monoclinic Ir₄Si₅(101̄) on an orthorhombic FeAl₆(001) substrate
functional: r²SCAN+rVV10
work of separation: 3.45 J/m²
shortest distance across: 2.25 Å
contact potential: 0.16 eV

Fe(110) on K-ended KMgF3(001) (cubic perovskite structure)
functional: r²SCAN+rVV10
remark: this method failed a lab check: a work of adhesion's change between two substrates
work of separation: 0.37 J/m²
work of adhesion (at most twice the metal's surface energy): 0.37 J/m²
contact angle: 150 degrees

orthorhombic Ba₂ZnSb₂(010) on a hexagonal CdSe(112̄0) substrate
functional: r²SCAN+rVV10
work of separation: 0.81 J/m²
shortest distance across: 2.92 Å
interface dipole: -2.43 eV

RuAl(110) on Mo-ended Mo2B(001) (CuAl2 structure)
functional: r²SCAN+rVV10
work of separation: 4.99 J/m²
work of adhesion (at most twice the metal's surface energy): 4.99 J/m²
spacing: 2.29 Å